GeMn2Pt (P4/mmm) | DFT (r2SCAN) | net magnetic moment: 2.0 μB per atom
Fe2CuAl3 (P4/mmm), +1.5% uniaxial strain along [110] | hybrid DFT (HSE06) (remark: doubtful: a missing or small moment may come from starting with too little spin, or none) | net magnetic moment: 0.0 μB per atom
Fe3ReScTi (R3m) | DFT (r2SCAN) (remark: not the ground state; doubtful) | net magnetic moment: 0.9 μB per atom
CuO2SSi (Pmc2_1) | DFT (LDA) | net magnetic moment: 0.0 μB per atom
O3RuSr (I4/mcm), (110) biaxial strain, ε = -1% | DFT-PBEsol | net magnetic moment: 0.3 μB per atom [measured: unstrained O3RuSr (orthorhombic perovskite, Pnma): saturation moment per atom = 0.28 μB]
Fe2NiW (P4/mmm), under 7.5 GPa | SCAN | net magnetic moment: 0.5 μB per atom
FeNbF6 (Fm-3m) | DFT (LDA) | net magnetic moment: 0.4 μB per atom
Ni2Sc2Te (P-6m2), in the unit cell of Y2Ni2Te | HSE12s | net magnetic moment: 0.3 μB per atom